DFT results

the reaction HCOOH* → HCOO* + H* on Mo(110) precovered with 2.7 N(CH3)2 per nm², 1.12 nm² cell; harmonic transition-state theory on RPBE//rev-vdW-DF2 (remark: any barrier to entering the layer is left out); log10 of the reaction probability per collision from the gas (300 °C, if the layer doesn't block it) -3.0
the reaction H2O2* → 2 OH* on Rh(111) precovered with 2.5 Me-amd per nm², 1.57 nm² cell, Me-amd: N,N'-dimethylacetamidinate; harmonic transition-state theory on rev-vdW-DF2 (remark: this method missed its lab check on clean surfaces' barriers; any barrier to entering the layer is left out); log10 of the reaction probability per collision from the gas (300 °C, if the layer doesn't block it) 0.0
reaction Ir(C2H4)2(acac)* → Ir(CH3C(O)CC(CH3)O)(C2H4)2* + H* on Ir(211) precovered with 4.4 Al per nm², 1.82 nm² cell, acac: acetylacetonate; harmonic transition-state theory on rev-vdW-DF2 (remark: this method missed its lab check on clean surfaces' barriers; the barrier may be far too high, as the path may not begin at the reactant's lowest pose; may be too fast, as any rise to the separated fragments isn't counted); log10 of the reaction probability per collision from the gas (300 °C) 0.0